{"compound": "MoAlSi", "space_group": "Fdd2", "system": "(010) surface", "method": "the study of adsorption in HSE06+D4 (starting from r2SCAN's structures)", "ΔE_H* (HSE06+D4) [eV]": -0.60, "ΔE_N* (HSE06+D4) [eV]": -1.31, "HSE06-D4 adsorption energy of H relative to that of N [eV]": 0.71}
{"compound": "CrB-type YSi", "space_group": "Cmcm", "system": "(010) surface", "method": "r2SCAN", "remark": "on (010)", "N2 dissociation barrier starting from the gas-phase molecule at the r2SCAN level [eV]": 0.00}
{"compound": "Ca4Ta2O9(10-10) surface", "space_group": "P-3c1, trigonal", "method": "r2SCAN", "semilocal IP [eV]": 4.80, "depth of the conduction band minimum below the vacuum level in semilocal DFT [eV]": -0.29}
{"compound": "Sc2Ta2W3Re2", "space_group": "I4mm, tetragonal", "method": "r2SCAN+rVV10", "incompressibility [GPa]": 197}
{"compound": "Ru3BeO", "space_group": "P3m1, trigonal", "method": "r2SCAN", "ρ_calc [g/cm3]": 9.98, "energy above the convex hull of competing phases [meV atom⁻¹]": 60, "cohesion energy [eV per atom]": 6.24, "total density of states (TDOS) at E_F [per eV per atom]": 0.49}
{"compound": "KCu7W8O32", "space_group": "C2", "method": "r2SCAN+U", "remark": "the magnetic order is undecided", "net magnetic moment μ [μB per atom]": 0.04}
{"compound": "gadolinium pyrosilicate", "space_group": "P2_1/c, monoclinic", "method": "HSE06", "calculated minimum vertical gap between the valence and conduction bands [eV]": 6.43}
{"compound": "CoMn2AuO6", "space_group": "C2/m", "method": "r2SCAN+U", "remark": "the magnetic order is undecided", "maximum local magnetic moment [Bohr magnetons]": 2.66, "saturation magnetization [T]": 0.00, "energy gain of the FM state over the most stable alternative spin configuration [meV per magnetic atom]": 0.0}
{"compound": "Sr2BeAs2(001) surface", "space_group": "Pmmn, orthorhombic", "method": "r2SCAN+rVV10", "surface energy per unit area [J m-2]": 0.72}
{"compound": "CsSc12As6Te9", "space_group": "P-62m, hexagonal", "method": "r2SCAN+rVV10", "atomic volume [Å³ per atom]": 28.4}
{"compound": "Zn3Ga6Ge2SiAs3P9", "space_group": "Cm", "method": "r2SCAN", "enthalpy of formation [eV per atom]": -0.40}
{"compound": "Ag2MgGeS4", "space_group": "I-4", "method": "HSE06", "calculated minimum vertical gap between the valence and conduction bands [eV]": 2.43}